Calculated properties

SnSiC2 [P63mc] (+1.5% uniaxial strain parallel to [11-20]) was studied in LDA, where its computed band gap E_g equals 1.41 eV.

Within PBEsol, Co4BC [I422] (remark: doubtful) is found to have an average DOS within approximately ±0.2 eV of the Fermi level of 1.011 states/eV per atom.